Calculated properties

Al3PAs2 (space group P3m1, trigonal) (P = 1.5 GPa) was studied in PET-OMAD-S (machine-learned potential), where its average lattice thermal conductivity at 300 K equals 42.48 W/(m K), its lattice thermal conductivity perpendicular to the c axis at 300 K equals 46.69 W/(m K), its κ_L along the c axis at 300 K equals 34.06 W/(m K) and its average lattice thermal conductivity of the isotopically pure crystal at 300 K equals 42.48 W/(m K).
Zr4IrGa (space group I422) was studied in PET-OMat-S (machine-learned potential), where its G_H equals 23.06 GPa, its Young's modulus E in the Hill approximation equals 64.79 GPa, its elastic stiffness constant C11 equals 144.6 GPa, its elastic stiffness constant C12 equals 120.3 GPa, its elastic stiffness constant C13 equals 89.78 GPa and its elastic stiffness constant C33 equals 140.4 GPa.
Within HSE06, Cs2LiAlCl6 (space group Fm-3m) (+2.25% biaxial strain in the (111) plane, other dimensions held) is found to have a mean nearest-neighbor separation of 2.655 Å, a shortest Al nearest-neighbour distance of 2.362 Å and a longest Al bond length in the first coordination shell of 2.362 Å.
InGa3N3As (space group Cm, monoclinic) ((010)-plane biaxial strain: +2%) was studied in r2SCAN (remark: without LO-TO splitting), where its top zone-centre optical mode equals 582 cm^-1.
Within PBEsol, Sc2Co3Pt (space group R-3m, rhombohedral) is found to have a polycrystalline transverse sound velocity of 2.823 km/s and a Θ_D (elastic) of 389.6 K.
Within PET-OMAD-S (machine-learned potential), ordered In0.5Al0.25Ga0.25P0.5Sb0.5 (space group Cm, monoclinic) is found to have an atomic volume of 26.8 Å³/atom.
In2Ga3Ge (space group Pm, monoclinic) was studied in PBEsol, where its density equals 6.904 g/cc, its mean nearest-neighbor separation equals 2.891 Å, its mean separation ⟨d⟩ between gallium and its 13 closest neighbors equals 3.115 Å and its mean separation ⟨d⟩ between germanium and its 13 closest neighbors equals 3.116 Å.
MoGeP (space group P4/nmm) was studied in r2SCAN, where its atomic volume equals 15.1 Å³/atom.